Computed values

Formula	Symmetry	System	Theory	Remark	Result	observed
NbTa2Mo	Fm-3m	-	HSE12s+SOC	-	density of states within about 0.2 eV of the Fermi level 1.014 states/eV per atom; mean Fermi velocity 6.184 10⁵ m/s	-
tetragonal V₂WTaGe₂	P4mm	-	SCAN	-	density of states within about 0.2 eV of the Fermi level 0.642 states/eV per atom	-
orthorhombic Pb₃Mo₂Sb	Fmm2	lattice parameters set to Mo₂Sn₃Sb values	rSCAN	-	density of states within about 0.2 eV of the Fermi level 0.495 states/eV per atom	-
tetragonal AlGa₂Co₃	P4/mmm	-	AM05	-	density of states within about 0.2 eV of the Fermi level 0.626 states/eV per atom	-
tetragonal ZrCo₂Ge₂	I4/mmm	biaxially strained by +0.8% in the (110) plane	r2SCAN meta-GGA	-	density of states within about 0.2 eV of the Fermi level 0.529 states/eV per atom; energy relative to the unstrained cell 2.041 meV/atom; mean in-plane stress, positive in tension 2.744 GPa	-
L12 Co₃Nb	Pm3̄m	-	DFT-LDA	-	density of states within about 0.2 eV of the Fermi level 1.037 states/eV per atom; mean Fermi velocity 2.607 10⁵ m/s	-
Sc2ZrGaO	P4/mmm	-	DFT (PBEsol)	-	density of states within about 0.2 eV of the Fermi level 0.687 states/eV per atom; shear modulus (Hill average) 60.68 GPa; Young's modulus (Hill average) 156.9 GPa; elastic constant C11 226.2 GPa; elastic constant C12 86.89 GPa; elastic constant C13 71.65 GPa	-
Cr3Si-type RhNb₃	-	biaxially strained by -1% in the (111) plane	r2SCAN meta-GGA	-	density of states within about 0.2 eV of the Fermi level 0.667 states/eV per atom; energy relative to the unstrained cell 3.171 meV/atom; mean in-plane stress, positive in tension -3.005 GPa	-
orthorhombic CuNiRhHf	Pmmm	biaxially strained by +0.8% in the (001) plane	r2SCAN+rVV10	-	density of states within about 0.2 eV of the Fermi level 0.258 states/eV per atom; mean Fermi velocity 3.189 10⁵ m/s; energy relative to the unstrained cell 1.712 meV/atom; mean in-plane stress, positive in tension 2.451 GPa	-
orthorhombic AlAg₂Eu₂	Immm	-	DFT (PBEsol)	doubtful	density of states within about 0.2 eV of the Fermi level 1.357 states/eV per atom	-
hexagonal AgTi₆Te₂	P6̄2m	-	HSE06 hybrid DFT	doubtful: the average over energy may be far from the value at the Fermi level itself, and can even change the other way	density of states within about 0.2 eV of the Fermi level 0.354 states/eV per atom	-
orthorhombic AlCu₂Ag	Pmm2	-	SCAN+rVV10	-	density of states within about 0.2 eV of the Fermi level 0.254 states/eV per atom; mean Fermi velocity 11.11 10⁵ m/s	-
BaZnAl3	I4mm	-	HSE06 hybrid DFT	-	density of states within about 0.2 eV of the Fermi level 0.244 states/eV per atom; shear modulus (Hill average) 43.22 GPa; Young's modulus (Hill average) 102.2 GPa; elastic constant C11 103.7 GPa; elastic constant C12 15.35 GPa; elastic constant C13 37.93 GPa	-
ω-Fe	P6/mmm	-	revTPSS	-	density of states within about 0.2 eV of the Fermi level 0.994 states/eV per atom; mean Fermi velocity 2.951 10⁵ m/s; spin polarisation near the Fermi level -43.12 %; largest spin moment on one atom 2.559 μB	Fe (fcc, Fm-3m): ordered moment 0.7 μB (for Fe, metastable fcc phase)
trigonal In₃AgLa₂	P3m1	at 1.5 GPa	MS1	doubtful: the cell isn't fully relaxed	density of states within about 0.2 eV of the Fermi level 0.179 states/eV per atom	-
hexagonal Ti₂NAs	P6₃/mmc	-	HSE06 hybrid DFT	-	density of states within about 0.2 eV of the Fermi level 0.277 states/eV per atom; shear modulus (Hill average) 126.6 GPa; Young's modulus (Hill average) 314.2 GPa; elastic constant C11 331.1 GPa; elastic constant C12 126.3 GPa; elastic constant C13 133.9 GPa	-
tetragonal CoP	I4₁md	-	DFT-LDA	-	density of states within about 0.2 eV of the Fermi level 0.819 states/eV per atom; mean Fermi velocity 2.838 10⁵ m/s	-
LaZn3	P63/mmc	-	r2SCAN meta-GGA	-	density of states within about 0.2 eV of the Fermi level 0.696 states/eV per atom	-
B2 FeCo	Pm3̄m	biaxially strained by -2.4% in the (110) plane	HISS	-	density of states within about 0.2 eV of the Fermi level 0.119 states/eV per atom; spin polarisation near the Fermi level 79.02 %; largest spin moment on one atom 3.399 μB; energy relative to the unstrained cell 18.75 meV/atom; mean in-plane stress, positive in tension -10.96 GPa	unstrained FeCo (Pm-3m): ordered moment 2.9 μB (for Fe, ordered alloy, neutron diffraction and magnetometer)
hexagonal SnAgSc	P6̄m2	-	vdW-DF3-opt1	-	density of states within about 0.2 eV of the Fermi level 0.567 states/eV per atom; mean Fermi velocity 4.593 10⁵ m/s	-
Sn6SiC	P3m1	-	DFT-LDA	-	density of states within about 0.2 eV of the Fermi level 0.283 states/eV per atom	-
cubic AlCo₂Mn	Fm3̄m	biaxially strained by -0.8% in the (001) plane	r2SCAN+rVV10	-	density of states within about 0.2 eV of the Fermi level 0.540 states/eV per atom; mean Fermi velocity 1.873 10⁵ m/s; spin polarisation near the Fermi level 38.75 %; largest spin moment on one atom 2.878 μB; energy relative to the unstrained cell 1.212 meV/atom; mean in-plane stress, positive in tension -2.263 GPa	-
TiMoZnAl	Pmmm	on the lattice of TiMoAuAl	r2SCAN meta-GGA	-	density of states within about 0.2 eV of the Fermi level 0.477 states/eV per atom; mean Fermi velocity 4.363 10⁵ m/s; Drude plasma energy (mean over directions) 4.394 eV; resistivity times mean free path, ρλ (mean over directions) 13.74 10⁻¹⁶ Ω m²	-
cubic GaNiPdTi	F4̄3m	-	OFR2	-	density of states within about 0.2 eV of the Fermi level 0.808 states/eV per atom; mean Fermi velocity 3.091 10⁵ m/s	-